First-principles data

Cd2Sb2Te5 (P-3m1), neutral Sb vacancy, 36-atom cell, from the pure elements / PBE+D3(BJ) / formation enthalpy: 1.72 eV